- GaNi$_4$SnTi$_2$ in P4/mmm, no. 123: r2SCAN meta-GGA lowest optical phonon at the zone centre (negative if imaginary) 95.24 cm⁻¹
- Hg$_2$LaTl in Fm-3m, no. 225: DFT (PBEsol) lattice constant a 7.427 Å, density 12.07 g/cm³, mean distance to the nearest neighbour 3.216 Å
- Co$_3$Ge$_4$Pd in C2/m, no. 12: r2SCAN meta-GGA mean distance from the Pd site to its 10 nearest neighbours 2.606 Å
- MoSi$_2$Ti$_3$ in P-3m1, no. 164: r2SCAN meta-GGA density of states within about 0.2 eV of the Fermi level 0.645 states/eV per atom
- GeSSc$_2$ in P3m1, no. 156: MACE-MPA-0 (machine-learned potential) volume 19.3 Å³ per atom
- AsO$_6$SbSr in P-31c, no. 163: LDA (VWN) (remark: doubtful: it includes the strain energy of another functional's geometry) energy relative to the P312 order -1.548 meV/atom
- AgIn$_2$Zn in R-3m, no. 166, +2.4% biaxial strain in the (0001) plane, other dimensions held: HSE06 hybrid DFT energy relative to the unstrained cell 8.778 meV/atom, mean in-plane stress, positive in tension 2.514 GPa
- Co$_3$PdSc$_4$ in R-3m, no. 166: SG4 calculated band gap 0.00 eV